Computed values

DFT-HSE06 predicts that an iron–magnesium defect pair (FeGa–MgGa) in wurtzite gallium nitride (P6_3mc) (charge 0, spin 2, about Cs symmetry, nucleus: Ga with 4 N at 1.94 to 1.96 Å, 3.21 Å from the atom with the most spin, mean of 2 alike) has a C_Q(⁶⁹Ga) of 7.91 MHz, a nuclear quadrupole coupling asymmetry η of 0.36, a spin-up minus spin-down electron count in the atom's Voronoi cell of 0.011 electrons, a s-projected spin magnetization within the atom's PAW sphere of 0.002 electrons, a spin-up minus spin-down p occupation in the atom's PAW sphere of 0.007 electrons and an atomic d spin population ρ_d (PAW sphere) of 0.003 electrons.